| crystal | symmetry | system | functional | density of states within about 0.4 eV of the Fermi level [states/eV per atom] |
|---|---|---|---|---|
| rhombohedral Ta$_{3}$TiV$_{6}$W$_{2}$ | R3m, rhombohedral | - | r2SCAN+SOC | 1.019 |
| tetragonal VRh$_{6}$Ga | P4/mmm, tetragonal | substitutional ruthenium on the rhodium site (next to 8 Rh and 4 V), 1 in every 24 substituted | HSE06 | 0.549 |
| tetragonal Hf$_{2}$RhNiCu$_{2}$Al$_{2}$ | P-4m2, tetragonal | substitutional palladium on the rhodium site, 1 in every 4 substituted | r2SCAN+rVV10+SOC | 0.458 |
| Ca3La6BC2Sn3 | C2/m | - | MS-B86bl | 0.449 |